Computed values

DFT-HSE06 run on regular Ge-Ge bond near the GeO₂/Ge(001) interface, 1.1 Å into the Ge from interface 1, total charge 0, reaction: Ge-Ge + HCl → Ge-Cl + H-Ge (remark: one path at one site in one model; may include a change elsewhere in the stack; not checked against measurements) finished: forward energy barrier = 1.96 eV, energy of the transition state relative to the final state = 0.62 eV, energy of reaction (final minus initial state) = 1.34 eV
DFT-r2SCAN run on a Ge dangling bond (backed by three Ge) near the interface of Al2O3 on Ge(001), 0.6 Å into the Ge from interface 2, the lower (001) face of Ge against Al2O3, total charge -1, reaction: Ge-H + H in a bond of the channel → bare Ge + H2 (remark: one path at one site in one model; the bonds that change differ from those named; not checked against measurements) finished: forward energy barrier = 0.54 eV
LC-ωPBE run on near-interface Si dangling bond with two Si neighbours and one O neighbour in Al:HfO₂/SiO₂/Si(001), 0.4 Å into the Si from interface 4, the lower (001) face of Si against SiO2, total charge 0, reaction: Si• + H2 → Si-H + H (remark: one path at one site in one model; the released atom ends up bonded, not free; an end point may not be fully relaxed; the path dips below its start; the reactants have a lower arrangement; the same calculation in HSE06 missed its lab check) finished: forward energy barrier = 0.72 eV, energy of reaction (final minus initial state) = -0.25 eV
DFT-HSE06 run on C dangling bond (three Si back bonds) near the interface of SiO₂ with the polar faces of 4H-SiC, 0.8 Å into the 4H-SiC from interface 2, the C face, (000-1), of 4H-SiC against SiO2, total charge +1, reaction: among the atoms of C-H + H in a bond of the channel, a step that breaks C-H and Si-H and forms C-H and C-Si (remark: one path at one site in one model; a more direct path may be much lower; this method missed its lab check) finished: forward energy barrier = 0.87 eV
LC-ωPBE run on near-interface Ga dangling bond with three N back-bonds at SiO₂ on both polar faces of Al₀.₂₅Ga₀.₇₅N, 0.6 Å into the Al0.25Ga0.75N from interface 1, the metal face, (0001), of Al0.25Ga0.75N against SiO2, total charge 0, reaction: among the atoms of Ga• + H2S, a step that breaks Ga-O and S-H and forms Al-S, Ga-O and O-H (remark: one path at one site in one model; a more direct path may be much lower; more than one step, with one saddle converged; not checked against measurements) finished: forward energy barrier = 1.38 eV, energy of the transition state relative to the final state = 1.44 eV
DFT-r2SCAN run on a regular As-As bond near the interface of Al2O3 on As-terminated GaAs(001), 1.0 Å into the GaAs from interface 1, the upper As-terminated (001) face of GaAs against Al2O3, total charge 0, reaction: among the atoms of As-As + HF, a step that breaks As-H and forms As-H (remark: one path at one site in one model; a more direct path may be much lower; not checked against measurements) finished: forward energy barrier = 1.68 eV, energy of the transition state relative to the final state = 1.09 eV
RPBE run on a regular Si-O bond near the interface of SiO2 on GaN(1-100), 1.3 Å into the amorphous SiO2 from interface 1, total charge 0, reaction: among the atoms of Si-O + a free H atom, a step that forms O-H (remark: one path at one site in one model; a more direct path may be much lower; not checked against measurements) finished: forward energy barrier = 0.68 eV
HISS run on an N dangling bond (backed by two Si) near the interface of Si3N4 on the polar faces of GaN, 3.3 Å into the amorphous Si3N4 from interface 1, the Ga face, (0001), of GaN against Si3N4, total charge 0, reaction: N• + H2 → N-H + H (remark: one path at one site in one model; not checked against measurements) finished: forward energy barrier = 0.37 eV, energy of the transition state relative to the final state = 0.97 eV, energy of reaction (final minus initial state) = -0.60 eV
DFT-r2SCAN run on near-interface As dangling-bond trap with Al, Ga and In back bonds (one of each) for Al₂O₃ on As-terminated In₀.₅Ga₀.₅As(001), 1.0 Å into the In0.5Ga0.5As from interface 2, the lower As-terminated (001) face of In0.5Ga0.5As against Al2O3, total charge 0, reaction: As-H + NH3 → As-NH2 + H2 (remark: one path at one site in one model; not checked against measurements) finished: forward energy barrier = 2.30 eV, energy of the transition state relative to the final state = 0.92 eV, energy of reaction (final minus initial state) = 1.38 eV
HISS run on O vacancy defect near the interface of an amorphous SiO₂ film with a β-Ga₂O₃(2̄01) substrate, 1.0 Å into the β-Ga2O3 from interface 1, total charge +2, reaction: H in the O vacancy + H on a nearby anion → the vacancy + H2 (remark: one path at one site in one model; not checked against measurements) finished: forward energy barrier = 2.66 eV, energy of the transition state relative to the final state = 0.16 eV, energy of reaction (final minus initial state) = 2.50 eV
DFT-r2SCAN run on Ga DB (Sb_2O back-bonded) near Al₂O₃/GaSb(001) with Ga termination, 0.2 Å into the GaSb from interface 1, the upper cation-terminated (001) face of GaSb against Al2O3, total charge +1, reaction: Ga-H + H on an anion → bare Ga + H2 (remark: one path at one site in one model; the reactants have a lower arrangement; not checked against measurements) finished: forward energy barrier = 0.27 eV, energy of reaction (final minus initial state) = 0.13 eV
r²SCAN+rVV10 run on regular Si-O bond near the interface of HfO₂ on Si(001), 0.4 Å into the Si from interface 1, the upper (001) face of Si against HfO2, total charge 0, reaction: Si-O + H2O → Si-OH + H-O (remark: one path at one site in one model; the bonds that change differ from those named; not checked against measurements) finished: forward energy barrier = 1.50 eV, energy of the transition state relative to the final state = 0.77 eV, energy of reaction (final minus initial state) = 0.72 eV
DFT-HSE06 run on three-N-backbonded Si dangling bond near the interface of SiO₂ on Si₃N₄, 6.8 Å into the amorphous Si3N4 from interface 1, total charge 0, reaction: Si-H → bare Si + H on a nearby anion (remark: one path at one site in one model; not checked against measurements) finished: forward energy barrier = 2.58 eV, energy of the transition state relative to the final state = 0.68 eV, energy of reaction (final minus initial state) = 1.90 eV
r²SCAN+rVV10 run on V_O defect in the vicinity of the interface between HfO₂/SiO₂ and Si₀.₇₅Ge₀.₂₅(001) coherently strained to Si, 1.2 Å into the amorphous SiO2 from interface 1, the upper (001) face of Si0.75Ge0.25 against SiO2, total charge 0, reaction: Si-Si + H2O → Si-OH + H-Si (remark: one path at one site in one model; may include a change elsewhere in the stack; not checked against measurements) finished: forward energy barrier = 0.62 eV, energy of the transition state relative to the final state = 2.53 eV, energy of reaction (final minus initial state) = -1.91 eV
RPBE run on a regular Si-Ge bond near the interface of SiO2 on Ge(001), 0.2 Å into the amorphous SiO2 from interface 2, total charge 0, reaction: Si-Ge + HF → Si-F + H-Ge (remark: one path at one site in one model; an end point may not be fully relaxed; the path dips below its start; not checked against measurements) finished: forward energy barrier = 1.34 eV, energy of reaction (final minus initial state) = -0.14 eV
DFT-HSE06 run on Si dangling bond with mixed back-bonding (two O, one Si) near SiO₂-covered Si(110), 1.4 Å into the amorphous SiO2 from interface 1, total charge 0, reaction: Si-Cl + H2O → Si-OH + HCl (remark: one path at one site in one model; a higher saddle may be missing; not checked against measurements) finished: forward energy barrier = 1.10 eV, energy of the transition state relative to the final state = 1.10 eV
r²SCAN+rVV10 run on interface-adjacent O vacancy for o-Hf₀.₅Zr₀.₅O₂(100) on a-Al₂O₃, 2.3 Å into the amorphous Al2O3 from interface 1, total charge 0, reaction: the O vacancy + H2 → 2 H on its cations (remark: one path at one site in one model; not checked against measurements) finished: forward energy barrier = 0.83 eV, energy of the transition state relative to the final state = 2.07 eV, energy of reaction (final minus initial state) = -1.23 eV
r²SCAN+rVV10 run on a Si dangling bond (backed by two Si and one O) near the interface of Al2O3 on Si(001), 0.6 Å into the Si from interface 1, the upper (001) face of Si against Al2O3, total charge 0, reaction: Si-H + NH3 → Si-NH2 + H2 (remark: one path at one site in one model; the bonds that change differ from those named; not checked against measurements) finished: forward energy barrier = 1.00 eV
r²SCAN+rVV10 run on a regular Si-O bond near the interface of SiO2 on Si0.5Ge0.5(001) strained to Si, 0.6 Å into the Si0.5Ge0.5 from interface 1, total charge 0, reaction: Si-O + HF → Si-F + H-O (remark: one path at one site in one model; not checked against measurements) finished: forward energy barrier = 1.03 eV, energy of the transition state relative to the final state = 0.41 eV, energy of reaction (final minus initial state) = 0.61 eV
RPBE run on dangling bond on an N atom bonded to two Si and one Ga, near Si₃N₄/polar-Al₀.₂₅Ga₀.₇₅N interfaces, 1.4 Å into the amorphous Si3N4 from interface 1, the metal face, (0001), of Al0.25Ga0.75N against Si3N4, total charge 0, reaction: N-H → bare N + H on a nearby anion (remark: one path at one site in one model; a route with other bond changes is lower; not checked against measurements) finished: forward energy barrier = 1.14 eV, energy of the transition state relative to the final state = 0.18 eV
RPBE run on O3≡Si• dangling bond near the SiO₂/Si₀.₇₅Ge₀.₂₅(110) interface, with the Si₀.₇₅Ge₀.₂₅ pseudomorphically strained to Si, 4.3 Å into the amorphous SiO2 from interface 2, total charge 0, reaction: Si-H + NH3 → Si-NH2 + H2 (remark: one path at one site in one model; an end point may not be fully relaxed; may include a change elsewhere in the stack; more than one step, with one saddle converged; the path dips below its start; the reactants have a lower arrangement; not checked against measurements) finished: forward energy barrier = 0.81 eV
RPBE run on regular Si-N bond near the interface of Si₂N₂O on Si(001), 2.2 Å into the amorphous Si2N2O from interface 1, total charge 0, reaction: Si-N + H2 → Si-H + H-N (remark: one path at one site in one model; the top is that of the reactants' approach, before the bond breaks; not checked against measurements) finished: forward energy barrier = 0.90 eV, energy of the transition state relative to the final state = 1.49 eV
HISS run on regular O atom near the a-HfO₂/a-In₂O₃ interface, 0.0 Å into the amorphous HfO2 from interface 1, total charge +1, reaction: O-H → H on another O, sought towards the channel's middle (remark: one path at one site in one model; the top is that of the reactants' approach, before the bond breaks; not checked against measurements) finished: forward energy barrier = 0.13 eV, energy of the transition state relative to the final state = 0.88 eV
HISS run on an O vacancy near the interface of amorphous Al2O3 on β-Ga2O3(-201), 0.8 Å into the β-Ga2O3 from interface 2, total charge +1, reaction: H in the O vacancy → the vacancy + H on a nearby anion (remark: one path at one site in one model; not checked against measurements) finished: forward energy barrier = 2.12 eV, energy of the transition state relative to the final state = 1.48 eV, energy of reaction (final minus initial state) = 0.64 eV